Relaxed structures from a DFT study of these cases:
- tris(tert-butoxy)(hydroxy)silane adsorbed on a full inhibitor layer of butanethiol (bound by BuSH → C4H9S* + ½ H2; 6.1 per nm²) on bare Cu(111)
- the reaction Si(OH)(OtBu)3 → C12H27O4Si* + H* (by O-H scission; Si(OH)(OtBu)3 = tris(tert-butoxy)(hydroxy)silane) at a full inhibitor layer of butanethiol (bound by BuSH → C4H9S* + ½ H2; 6.1 per nm²) on bare Cu(111)
- the reaction [C4H9S]* + Si(OH)(OtBu)3 → OH* + [C4H9S]Si(OtBu)3 (Si(OH)(OtBu)3 = tris(tert-butoxy)(hydroxy)silane) at a full inhibitor layer of butanethiol (bound by BuSH → C4H9S* + ½ H2; 6.1 per nm²) on bare Cu(111)
- tris(tert-butoxy)(hydroxy)silane adsorbed on a full inhibitor layer of butanethiol (bound by BuSH → C4H9S* + ½ H2; 6.1 per nm²), less one molecule per cell, on bare Cu(111)
- the reaction Si(OH)(OtBu)3 → C12H27O4Si* + H* (by O-H scission; Si(OH)(OtBu)3 = tris(tert-butoxy)(hydroxy)silane) at a full inhibitor layer of butanethiol (bound by BuSH → C4H9S* + ½ H2; 6.1 per nm²), less one molecule per cell, on bare Cu(111)
- the reaction [C4H9S]* + Si(OH)(OtBu)3 → OH* + [C4H9S]Si(OtBu)3 (Si(OH)(OtBu)3 = tris(tert-butoxy)(hydroxy)silane) at a full inhibitor layer of butanethiol (bound by BuSH → C4H9S* + ½ H2; 6.1 per nm²), less one molecule per cell, on bare Cu(111)

They can include metastable forms and reference structures, such as a clean host or a free molecule. Learned potentials proposed many of the starting structures, and made any amorphous part.

A slab (C48Cu108H109O4S9Si), relaxed in r2SCAN+rVV10 with the first 54 atoms held:
279
Lattice="13.0813 0 0 -6.5407 11.3288 0 0 0 32.5" pbc="T T F"
Cu 2.907 0 6
Cu 7.267 0 6
Cu 11.628 0 6
Cu 0.727 1.259 6
Cu 5.087 1.259 6
Cu 9.448 1.259 6
Cu -1.454 2.518 6
Cu 2.907 2.518 6
Cu 7.267 2.518 6
Cu 0.727 3.776 6
Cu 5.087 3.776 6
Cu 9.448 3.776 6
Cu -1.454 5.035 6
Cu 2.907 5.035 6
Cu 7.267 5.035 6
Cu -3.634 6.294 6
Cu 0.727 6.294 6
Cu 5.087 6.294 6
Cu -1.454 7.553 6
Cu 2.907 7.553 6
Cu 7.267 7.553 6
Cu -3.634 8.811 6
Cu 0.727 8.811 6
Cu 5.087 8.811 6
Cu -5.814 10.07 6
Cu -1.453 10.07 6
Cu 2.907 10.07 6
Cu 1.454 0 8.056
Cu 5.814 0 8.056
Cu 10.174 0 8.056
Cu -0.727 1.259 8.056
Cu 3.634 1.259 8.056
Cu 7.994 1.259 8.056
Cu 1.454 2.518 8.056
Cu 5.814 2.518 8.056
Cu 10.174 2.518 8.056
Cu -0.727 3.776 8.056
Cu 3.634 3.776 8.056
Cu 7.994 3.776 8.056
Cu -2.907 5.035 8.056
Cu 1.454 5.035 8.056
Cu 5.814 5.035 8.056
Cu -0.727 6.294 8.056
Cu 3.634 6.294 8.056
Cu 7.994 6.294 8.056
Cu -2.907 7.553 8.056
Cu 1.454 7.553 8.056
Cu 5.814 7.553 8.056
Cu -5.087 8.811 8.056
Cu -0.727 8.811 8.056
Cu 3.634 8.811 8.056
Cu -2.907 10.07 8.056
Cu 1.454 10.07 8.056
Cu 5.814 10.07 8.056
Cu 2.164 1.25 10.135
Cu 10.886 1.249 10.133
Cu 6.525 1.25 10.135
Cu -0.004 2.516 10.093
Cu 4.355 2.517 10.093
Cu 8.715 2.516 10.094
Cu 2.178 3.758 10.094
Cu 6.539 3.757 10.097
Cu 10.899 3.757 10.094
Cu -0.015 5.026 10.134
Cu 4.347 5.026 10.133
Cu 8.706 5.026 10.133
Cu -2.185 6.292 10.092
Cu 2.176 6.293 10.094
Cu 6.537 6.292 10.094
Cu -0.001 7.533 10.092
Cu 4.359 7.534 10.095
Cu 8.719 7.533 10.095
Cu -2.195 8.802 10.131
Cu 2.167 8.802 10.131
Cu 6.527 8.802 10.133
Cu -4.364 10.069 10.093
Cu -0.005 10.07 10.091
Cu 4.357 10.07 10.093
Cu -2.184 11.311 10.095
Cu 2.178 11.311 10.093
Cu 6.539 11.31 10.096
Cu 5.091 1.254 12.149
Cu 9.453 1.252 12.148
Cu -1.446 2.558 12.146
Cu 2.913 2.56 12.147
Cu 0.732 3.723 12.145
Cu 5.094 3.722 12.145
Cu 9.455 3.721 12.143
Cu -1.45 5.028 12.147
Cu 2.915 5.031 12.145
Cu 7.275 5.029 12.149
Cu -3.625 6.334 12.148
Cu 0.734 6.334 12.147
Cu 5.095 6.336 12.148
Cu -1.446 7.497 12.14
Cu 2.914 7.501 12.146
Cu 7.276 7.498 12.144
Cu -3.628 8.806 12.145
Cu 0.731 8.806 12.14
Cu 5.095 8.807 12.145
Cu -5.805 10.112 12.148
Cu -1.446 10.113 12.144
Cu 2.914 10.112 12.143
Cu -3.627 11.277 12.146
Cu 0.733 11.276 12.143
Cu 5.095 11.276 12.147
Cu 0.73 1.254 12.151
Cu 7.274 2.557 12.153
S 3.569 1.254 13.919
S 7.939 1.252 13.921
S 12.285 1.255 13.923
S 1.402 5.026 13.914
S 5.759 5.027 13.915
S 10.1 5.022 13.917
S -0.798 8.801 13.906
S 3.581 8.809 13.912
S 7.928 8.805 13.915
H -1.157 5.893 15.225
H -3.341 7.946 15.246
H 1.012 7.921 15.226
H -3.362 9.716 15.238
H 1.009 9.692 15.22
H 1.007 0.378 15.258
H 5.365 0.37 15.257
H 9.744 0.417 15.279
H 0.994 2.148 15.263
H 5.364 2.14 15.256
H 9.707 2.187 15.26
H -1.199 4.124 15.263
H 3.175 4.135 15.276
H 7.537 4.146 15.278
C -1.81 5.026 15.35
H 3.192 5.905 15.261
H 7.531 5.917 15.28
H 5.362 7.911 15.263
C -3.984 8.824 15.349
C 0.378 8.806 15.331
H 5.379 9.681 15.254
C 0.367 1.258 15.364
C 4.731 1.254 15.36
C 9.091 1.29 15.37
C 2.549 5.027 15.366
C 6.9 5.029 15.374
C 4.737 8.803 15.359
C -0.396 8.811 16.635
C 3.937 8.818 16.646
H 3.279 0.382 16.678
H 7.654 0.4 16.691
H 12.01 0.367 16.684
C -0.419 1.248 16.662
C 3.945 1.253 16.658
C 8.3 1.285 16.664
H -1.087 2.117 16.69
H 3.289 2.131 16.688
H 7.626 2.149 16.683
H 5.428 4.148 16.661
H 1.079 4.18 16.683
H 9.806 4.223 16.702
C 1.751 5.047 16.656
C 6.089 5.024 16.655
C -2.589 5.077 16.651
H 1.101 5.931 16.664
H 5.427 5.898 16.669
H -3.224 5.971 16.657
H -1.048 7.931 16.676
H 7.675 7.936 16.692
H 3.266 7.951 16.665
C -4.759 8.82 16.653
H -5.432 9.686 16.681
H -1.063 9.681 16.657
H 3.286 9.701 16.655
H 5.509 0.371 17.845
H -0.965 5.907 17.796
H -3.169 7.981 17.835
H 1.173 7.959 17.839
H -3.2 9.726 17.831
H 1.184 9.704 17.787
H 1.15 0.386 17.859
H 9.877 0.448 17.867
C 4.844 1.241 17.891
C 0.479 1.251 17.897
C 9.193 1.304 17.902
H 1.13 2.132 17.87
H 5.503 2.117 17.867
H 9.832 2.194 17.876
H -1.086 4.166 17.902
H 3.291 4.171 17.877
H 7.618 4.151 17.897
C 6.948 5.018 17.917
C -1.684 5.085 17.879
C 2.638 5.051 17.896
H 3.308 5.917 17.859
H 7.601 5.9 17.917
H 5.456 7.932 17.895
C -3.846 8.842 17.876
C 0.518 8.837 17.854
C 4.807 8.817 17.899
H 5.483 9.68 17.875
C -0.31 1.233 19.2
C 4.06 1.222 19.197
C 8.4 1.277 19.203
H 5.472 4.104 19.219
C 6.107 4.994 19.188
C 1.843 5.071 19.196
C -2.468 5.226 19.176
H 5.445 5.864 19.234
H -3.035 6.165 19.153
H 3.328 7.967 19.244
C -4.619 8.838 19.187
C 3.977 8.845 19.176
C -0.251 8.887 19.166
H 3.333 9.729 19.206
H -0.904 9.763 19.202
H 3.423 0.336 19.264
H 12.133 0.347 19.264
H 7.774 0.382 19.264
H -0.961 2.109 19.28
H 3.41 2.098 19.279
H 7.738 2.144 19.281
H 1.191 4.197 19.273
H 9.901 4.405 19.302
H 1.206 5.959 19.256
H -0.884 8.003 19.296
H 7.816 7.957 19.269
H -5.264 9.718 19.261
H 0.426 8.942 20.022
H 0.353 1.228 20.068
H 4.726 1.219 20.063
H 9.061 1.282 20.073
H 6.727 5.002 20.086
H 2.503 5.075 20.066
H -1.816 5.251 20.052
H -3.955 8.845 20.056
H 4.608 8.862 20.065
H 8.988 6.074 20.734
H 6.475 9.827 21.191
H 5.957 7.342 21.372
H -1.825 9.552 21.352
O 8.481 5.955 21.542
H -0.192 7.73 22.007
C 6.294 9.937 22.261
C 5.753 7.493 22.433
C -2.084 9.696 22.402
H 5.253 10.227 22.412
O -2.677 7.368 22.548
H -3.126 10.011 22.466
H 4.692 7.72 22.556
H -6.143 10.734 22.636
O 8.001 8.377 22.73
Si 8.84 6.988 22.758
H -1.449 10.486 22.808
H 7.657 3.999 22.922
H 10.157 4.411 22.988
H 5.967 6.56 22.958
C 6.604 8.633 22.983
C -0.437 7.916 23.053
C -1.877 8.396 23.171
H 0.253 8.663 23.448
H -0.302 6.986 23.608
C 7.648 3.981 24.012
C 10.117 4.429 24.078
O 8.477 6.237 24.151
H 7.793 2.952 24.348
H 10.331 3.423 24.445
H 6.672 4.323 24.361
H -2.186 5.102 24.442
C 6.406 8.787 24.485
C 8.746 4.88 24.568
C -2.269 8.564 24.634
H -3.304 8.899 24.725
H 5.364 9.021 24.711
H 7.032 9.598 24.863
H 6.682 7.866 24.999
H -1.625 9.307 25.11
H -2.163 7.62 25.171
C 8.705 4.909 26.089
H 7.734 5.272 26.43
H 8.868 3.911 26.498
H 9.476 5.577 26.475

A slab (C48Cu108H109O4S9Si), relaxed in r2SCAN+rVV10 with the first 54 atoms held:
279
Lattice="13.0813 0 0 -6.5407 11.3288 0 0 0 32.5" pbc="T T F"
Cu 2.907 0 6
Cu 7.267 0 6
Cu 11.628 0 6
Cu 0.727 1.259 6
Cu 5.087 1.259 6
Cu 9.448 1.259 6
Cu -1.454 2.518 6
Cu 2.907 2.518 6
Cu 7.267 2.518 6
Cu 0.727 3.776 6
Cu 5.087 3.776 6
Cu 9.448 3.776 6
Cu -1.454 5.035 6
Cu 2.907 5.035 6
Cu 7.267 5.035 6
Cu -3.634 6.294 6
Cu 0.727 6.294 6
Cu 5.087 6.294 6
Cu -1.454 7.553 6
Cu 2.907 7.553 6
Cu 7.267 7.553 6
Cu -3.634 8.811 6
Cu 0.727 8.811 6
Cu 5.087 8.811 6
Cu -5.814 10.07 6
Cu -1.453 10.07 6
Cu 2.907 10.07 6
Cu 1.454 0 8.056
Cu 5.814 0 8.056
Cu 10.174 0 8.056
Cu -0.727 1.259 8.056
Cu 3.634 1.259 8.056
Cu 7.994 1.259 8.056
Cu 1.454 2.518 8.056
Cu 5.814 2.518 8.056
Cu 10.174 2.518 8.056
Cu -0.727 3.776 8.056
Cu 3.634 3.776 8.056
Cu 7.994 3.776 8.056
Cu -2.907 5.035 8.056
Cu 1.454 5.035 8.056
Cu 5.814 5.035 8.056
Cu -0.727 6.294 8.056
Cu 3.634 6.294 8.056
Cu 7.994 6.294 8.056
Cu -2.907 7.553 8.056
Cu 1.454 7.553 8.056
Cu 5.814 7.553 8.056
Cu -5.087 8.811 8.056
Cu -0.727 8.811 8.056
Cu 3.634 8.811 8.056
Cu -2.907 10.07 8.056
Cu 1.454 10.07 8.056
Cu 5.814 10.07 8.056
Cu 2.168 1.25 10.128
Cu 6.529 1.249 10.131
Cu 10.889 1.249 10.13
Cu -0.002 2.517 10.091
Cu 4.359 2.518 10.089
Cu 8.719 2.516 10.091
Cu 2.179 3.758 10.093
Cu 6.54 3.758 10.092
Cu 10.9 3.757 10.093
Cu -0.014 5.025 10.131
Cu 4.347 5.026 10.132
Cu 8.707 5.025 10.131
Cu -2.183 6.292 10.091
Cu 2.178 6.293 10.091
Cu 6.538 6.293 10.093
Cu -0.002 7.535 10.091
Cu 4.36 7.534 10.095
Cu 8.72 7.532 10.094
Cu -2.195 8.801 10.132
Cu 2.167 8.801 10.132
Cu 6.528 8.801 10.13
Cu -4.362 10.069 10.09
Cu -0.002 10.07 10.092
Cu 4.358 10.068 10.091
Cu -2.181 11.311 10.089
Cu 2.179 11.311 10.092
Cu 6.54 11.309 10.09
Cu 0.735 1.252 12.138
Cu 5.094 1.254 12.138
Cu 9.456 1.252 12.143
Cu -1.443 2.557 12.143
Cu 2.918 2.556 12.14
Cu 7.277 2.555 12.143
Cu 0.736 3.722 12.144
Cu 5.097 3.722 12.142
Cu 9.457 3.72 12.14
Cu -1.448 5.027 12.144
Cu 2.912 5.028 12.144
Cu 7.274 5.026 12.145
Cu -3.625 6.33 12.145
Cu 0.734 6.334 12.139
Cu 5.095 6.332 12.146
Cu -1.448 7.496 12.14
Cu 2.913 7.497 12.144
Cu 7.278 7.496 12.144
Cu -3.635 8.803 12.149
Cu 0.732 8.806 12.143
Cu 5.099 8.805 12.145
Cu -5.8 10.111 12.14
Cu -1.447 10.111 12.137
Cu 2.914 10.111 12.14
Cu -3.623 11.273 12.137
Cu 0.734 11.277 12.147
Cu 5.098 11.273 12.14
S 3.57 1.242 13.907
S 7.952 1.242 13.918
S 12.298 1.255 13.907
S 1.384 5.02 13.913
S 5.756 5.027 13.916
S 10.109 5.027 13.915
S -0.798 8.802 13.904
S 3.592 8.803 13.905
S 7.888 8.798 13.922
H 9.724 0.282 15.237
H 5.404 0.363 15.2
H 5.363 2.133 15.24
H 1.029 2.166 15.204
H 3.145 4.046 15.235
H -1.131 4.214 15.241
H -3.324 9.589 15.223
H 1.019 9.64 15.244
H 1.01 0.396 15.263
C 4.752 1.23 15.331
C 0.388 1.291 15.341
H 9.775 2.052 15.265
H 7.562 4.171 15.263
H 3.22 5.815 15.255
H 7.53 5.943 15.26
H -1.232 5.981 15.274
H -3.443 7.823 15.255
H 0.943 7.87 15.278
H 5.358 7.912 15.279
C -4.014 8.751 15.348
H 5.307 9.682 15.35
C 9.117 1.184 15.358
C 2.55 4.956 15.351
C 6.913 5.046 15.363
C -1.814 5.059 15.36
C 0.348 8.785 15.357
C 4.697 8.775 15.393
C 3.984 1.187 16.638
C -0.388 1.344 16.642
H -1.032 2.233 16.645
H 3.22 7.802 16.603
C 3.852 8.698 16.649
C -0.456 8.845 16.643
H -1.06 9.76 16.646
H 3.37 0.278 16.673
H 7.649 0.335 16.674
H 12.018 0.482 16.702
C 8.34 1.187 16.661
H 3.28 2.026 16.672
H 7.712 2.085 16.707
H 1.067 4.134 16.665
H 5.482 4.145 16.685
H 9.907 4.057 16.684
C -2.597 4.99 16.657
C 1.771 4.974 16.653
C 6.124 5.034 16.659
H -3.335 5.8 16.682
H 1.157 5.882 16.699
H 5.446 5.895 16.68
H -1.169 8.013 16.665
H 7.564 8.025 16.707
C -4.774 8.831 16.66
H 3.162 9.549 16.675
H -5.343 9.769 16.695
H 9.863 0.226 17.844
H 5.598 0.395 17.825
H 5.521 2.14 17.805
H 1.22 2.204 17.791
H 3.29 3.997 17.825
H -0.955 4.273 17.849
H 3.386 5.74 17.848
H -3.059 9.499 17.779
H 1.14 0.463 17.873
C 9.246 1.132 17.888
C 4.899 1.238 17.857
C 0.518 1.366 17.869
H 9.95 1.972 17.857
H 7.716 4.209 17.853
C 2.678 4.905 17.878
C -1.7 5.074 17.89
C 7.02 5.055 17.895
H -1.131 6.01 17.86
H 7.646 5.956 17.873
H -3.337 7.776 17.869
H 5.387 7.839 17.893
H 1.033 7.893 17.868
C -3.848 8.746 17.871
C 4.668 8.667 17.939
C 0.423 8.803 17.888
H 1.134 9.636 17.856
H 5.269 9.584 18.014
H 3.155 7.626 19.091
C 4.129 1.221 19.17
C 8.472 1.161 19.2
C -0.264 1.467 19.172
H 3.445 2.072 19.235
H -0.827 2.404 19.22
C 1.907 4.931 19.192
C -2.479 4.984 19.196
C 6.232 5.01 19.198
C 3.782 8.518 19.17
C -4.581 8.943 19.19
C -0.371 8.858 19.187
H -4.988 9.96 19.233
H 3.526 0.312 19.264
H 7.792 0.306 19.277
H 12.094 0.651 19.26
H 7.866 2.069 19.279
H 10.049 4.042 19.259
H 1.232 4.074 19.272
H 5.62 4.104 19.258
H -3.208 5.796 19.279
H 1.297 5.836 19.272
H 5.555 5.865 19.282
H -1.071 8.02 19.259
H 7.675 8.23 19.296
H 3.115 9.379 19.275
H -0.957 9.78 19.255
H 4.803 1.266 20.029
H 0.391 1.419 20.045
H 9.146 1.129 20.059
H 2.582 4.906 20.051
H -1.815 5.039 20.061
H 6.896 5.022 20.066
H 4.37 8.449 20.085
H -3.922 8.824 20.054
H 0.289 8.818 20.057
H 6.499 9.908 20.267
O 5.927 10.001 21.033
H 2.74 2.071 21.557
H 6.105 7.166 21.551
H 11.478 1.077 21.667
H 3.545 10.289 21.751
H -2.793 11.094 21.757
H 8.516 6.686 22.07
O 1.188 0.12 22.23
Si 6.682 10.23 22.464
C 2.493 2.047 22.62
C 5.889 7.186 22.62
C 11.185 1.299 22.695
H 10.3 1.939 22.667
H 2.316 11.129 22.717
H 1.593 2.645 22.777
H 5.044 7.856 22.79
C 3.24 10.548 22.766
C -3.048 11.081 22.818
H 5.598 6.181 22.933
O 7.547 8.948 22.96
C 2.257 0.611 23.067
C 8.292 6.714 23.139
H -3.238 10.05 23.118
H 11.996 1.85 23.175
H 3.315 2.497 23.18
H 3.038 9.627 23.318
H 4.346 0.135 23.384
C 7.115 7.643 23.404
C 10.877 0.018 23.463
H 8.067 5.7 23.475
O 5.516 10.514 23.558
H -3.903 7.069 23.668
C 1.848 0.564 24.535
H 0.942 1.15 24.698
C 10.487 0.333 24.9
H 9.578 0.937 24.928
C 6.81 7.729 24.895
H -4.884 10.866 24.853
H 5.998 8.435 25.072
H 2.644 0.974 25.159
H 6.52 6.751 25.286
H 11.288 0.883 25.397
H 7.693 8.07 25.438
H 3.768 10.738 25.452

A slab (C44Cu108H100O4S8Si), relaxed in r2SCAN+rVV10 with the first 54 atoms held:
265
Lattice="13.0813 0 0 -6.5407 11.3288 0 0 0 32.5" pbc="T T F"
Cu 2.907 0 6
Cu 7.267 0 6
Cu 11.628 0 6
Cu 0.727 1.259 6
Cu 5.087 1.259 6
Cu 9.448 1.259 6
Cu -1.454 2.518 6
Cu 2.907 2.518 6
Cu 7.267 2.518 6
Cu 0.727 3.776 6
Cu 5.087 3.776 6
Cu 9.448 3.776 6
Cu -1.454 5.035 6
Cu 2.907 5.035 6
Cu 7.267 5.035 6
Cu -3.634 6.294 6
Cu 0.727 6.294 6
Cu 5.087 6.294 6
Cu -1.454 7.553 6
Cu 2.907 7.553 6
Cu 7.267 7.553 6
Cu -3.634 8.811 6
Cu 0.727 8.811 6
Cu 5.087 8.811 6
Cu -5.814 10.07 6
Cu -1.453 10.07 6
Cu 2.907 10.07 6
Cu 1.454 0 8.056
Cu 5.814 0 8.056
Cu 10.174 0 8.056
Cu -0.727 1.259 8.056
Cu 3.634 1.259 8.056
Cu 7.994 1.259 8.056
Cu 1.454 2.518 8.056
Cu 5.814 2.518 8.056
Cu 10.174 2.518 8.056
Cu -0.727 3.776 8.056
Cu 3.634 3.776 8.056
Cu 7.994 3.776 8.056
Cu -2.907 5.035 8.056
Cu 1.454 5.035 8.056
Cu 5.814 5.035 8.056
Cu -0.727 6.294 8.056
Cu 3.634 6.294 8.056
Cu 7.994 6.294 8.056
Cu -2.907 7.553 8.056
Cu 1.454 7.553 8.056
Cu 5.814 7.553 8.056
Cu -5.087 8.811 8.056
Cu -0.727 8.811 8.056
Cu 3.634 8.811 8.056
Cu -2.907 10.07 8.056
Cu 1.454 10.07 8.056
Cu 5.814 10.07 8.056
Cu 2.173 1.248 10.136
Cu 6.53 1.244 10.134
Cu 10.89 1.245 10.136
Cu -0.007 2.503 10.072
Cu 4.359 2.524 10.114
Cu 8.719 2.522 10.102
Cu 2.185 3.75 10.093
Cu 6.523 3.745 10.104
Cu 10.893 3.747 10.097
Cu -0.033 5.025 10.08
Cu 4.356 5.026 10.101
Cu 8.721 5.026 10.101
Cu -2.19 6.304 10.094
Cu 2.184 6.301 10.092
Cu 6.52 6.303 10.103
Cu -0.007 7.545 10.076
Cu 4.358 7.525 10.119
Cu 8.718 7.529 10.104
Cu -2.193 8.806 10.14
Cu 2.172 8.803 10.139
Cu 6.528 8.807 10.138
Cu -4.361 10.064 10.095
Cu 0.003 10.064 10.103
Cu 4.364 10.066 10.096
Cu -2.175 11.313 10.094
Cu 2.182 11.315 10.094
Cu 6.546 11.311 10.103
Cu 0.73 1.286 12.15
Cu 5.089 1.278 12.144
Cu 9.458 1.268 12.144
Cu -1.431 2.567 12.148
Cu 0.724 3.802 12.086
Cu -1.446 5.028 12.107
Cu 2.862 5.028 12.099
Cu 7.28 5.026 12.061
Cu 0.725 6.25 12.087
Cu 2.913 10.116 12.135
Cu -3.625 11.267 12.132
Cu 0.735 11.264 12.143
Cu 5.098 11.264 12.15
Cu 2.877 2.6 12.184
Cu 7.269 2.581 12.157
Cu 5.09 3.78 12.203
Cu 9.47 3.754 12.178
Cu -3.611 6.304 12.178
Cu 5.088 6.272 12.208
Cu -1.432 7.488 12.15
Cu 2.874 7.454 12.187
Cu 7.265 7.47 12.154
Cu -3.626 8.789 12.152
Cu 0.727 8.767 12.159
Cu 5.086 8.776 12.152
Cu -5.806 10.115 12.152
Cu -1.442 10.115 12.153
S 3.558 1.241 13.887
S 7.93 1.252 13.895
S 12.291 1.255 13.914
S -0.809 8.802 13.926
S 3.549 8.811 13.893
S 7.922 8.789 13.903
S 9.973 5.032 14.023
S 4.961 5.02 14.111
H -0.963 4.143 14.732
H 7.128 4.126 14.728
H -0.957 5.921 14.715
H 7.141 5.895 14.699
C -1.534 5.037 15.003
C 6.567 5.02 15.019
H 5.393 0.472 15.23
H 9.758 0.454 15.241
H 5.284 2.245 15.213
H 5.264 7.808 15.235
H 1.047 0.461 15.254
C 4.711 1.321 15.329
H 0.944 2.226 15.281
H 9.642 2.225 15.266
H -3.491 7.822 15.329
H 0.923 7.862 15.319
H -3.334 9.587 15.253
H 1.011 9.627 15.268
H 5.353 9.581 15.278
C 0.361 1.304 15.365
C 9.07 1.296 15.352
C 4.679 8.723 15.355
C -4.043 8.765 15.38
C 0.332 8.779 15.387
C -1.863 5.054 16.482
C 6.353 5.05 16.521
H 3.285 0.404 16.643
C 8.276 1.227 16.641
C 3.935 1.288 16.63
C 3.877 8.729 16.643
H -5.402 9.839 16.649
H 7.676 0.309 16.652
H 12.061 0.311 16.669
C -0.433 1.237 16.654
H -1.159 2.057 16.683
H 7.56 2.056 16.675
H 3.273 2.16 16.681
H 10.604 4.181 16.731
H -2.479 5.932 16.709
H 3.215 7.856 16.66
H -1.175 8.027 16.725
H 7.478 8.1 16.7
C -4.848 8.893 16.66
C -0.465 8.861 16.675
H 3.227 9.612 16.662
H -1.072 9.775 16.664
H 5.774 4.172 16.834
H 5.747 5.924 16.79
H 8.262 5.952 16.9
H 8.276 4.211 16.976
H -0.006 4.189 17.139
H -0.003 5.938 17.108
C 7.687 5.091 17.257
C -0.621 5.069 17.36
H 5.534 0.405 17.765
H 9.893 0.446 17.829
H 1.207 0.504 17.844
H -3.177 9.581 17.832
H 5.444 9.587 17.846
H 1.162 9.661 17.833
C 0.451 1.294 17.897
C 4.848 1.256 17.852
C 9.171 1.269 17.877
H 5.483 2.149 17.859
H 1.014 2.238 17.886
H 9.765 2.19 17.86
H 5.406 7.84 17.872
H -3.451 7.856 17.926
H 1.009 7.924 17.936
C 4.765 8.728 17.885
C -3.966 8.824 17.904
C 0.427 8.853 17.914
C -0.989 5.097 18.836
C 7.529 5.154 18.766
H -1.597 4.226 19.099
H 6.978 4.286 19.137
H -1.584 5.984 19.071
H 6.965 6.042 19.064
H 12.188 0.212 19.208
H 3.405 0.301 19.163
H 7.795 0.273 19.233
C -0.349 1.161 19.187
C 4.074 1.167 19.159
C 8.384 1.193 19.178
C 3.965 8.76 19.181
C -4.746 9.018 19.198
C -0.355 9 19.213
H 3.331 9.65 19.232
H -0.907 9.943 19.238
H -5.224 10.001 19.23
H -1.09 1.96 19.273
H 7.689 2.032 19.26
H 3.466 2.061 19.312
H 8.496 5.181 19.276
H 3.314 7.885 19.262
H -1.081 8.192 19.328
H 7.548 8.268 19.3
H -0.106 5.097 19.474
H 1.51 3.12 19.811
H 4.737 1.079 20.022
H 9.044 1.221 20.047
H 0.287 1.196 20.074
H 4.497 4.85 20.147
H 4.622 8.768 20.055
H -4.093 8.938 20.071
H 0.309 8.977 20.08
O 1.784 3.816 20.414
H 6.065 2.969 20.827
C 4.587 5.26 21.154
H 5.401 5.988 21.161
H 0.815 6.143 21.182
H 3.66 5.785 21.397
H -0.582 4.019 21.566
H -3.577 10.969 21.615
C 6.148 3.414 21.82
H 7.004 4.091 21.827
Si 2.225 3.309 21.91
H -6.048 10.791 21.91
O 1.566 1.832 22.055
O 3.825 3.154 22.114
C 4.865 4.155 22.167
C 0.625 6.409 22.223
H -0.286 7.009 22.267
H 6.326 2.613 22.54
C 3.058 0.028 22.631
C -0.688 4.297 22.615
H 1.457 7.017 22.584
H 3.923 0.69 22.67
H -1.622 4.851 22.728
C -5.965 11.198 22.92
C 1.792 0.781 23.019
O 1.722 4.414 22.988
H 12.746 0.426 23.143
C 0.486 5.154 23.077
H -0.752 3.385 23.211
H -3.318 10.516 23.309
C 4.928 4.715 23.582
H -5.88 10.368 23.623
H 5.742 5.438 23.669
H 3.989 5.205 23.838
H 5.106 3.908 24.296
C 1.913 1.375 24.417
H 2.771 2.047 24.478
C 0.332 5.518 24.546
H 1.014 1.939 24.671
H -0.565 6.121 24.7
H 1.199 6.089 24.884
H 2.046 0.581 25.154
H 0.255 4.616 25.155
